DFT results

HSE06 run on wurtzite Zn0.67Mg0.33O with Zr on 2.08% of the cation sites and compensating vacancies on 2.08% of the cation sites, stress-free, one quasi-random Zn30Mg16ZrO48 cell (remark: not checked against measurements) finished: static dielectric tensor component ε_11 = ε_22 at constant strain (3 ∥ c) = 7.18, static dielectric constant along c at fixed strain = 9.20
PBEsol run on wurtzite AlN with Y on 16.7% of the cation sites, stress-free, one quasi-random Al40Y8N48 cell finished: static dielectric tensor component ε_11 = ε_22 at constant strain (3 ∥ c) = 9.68, static dielectric constant along c at fixed strain = 12.12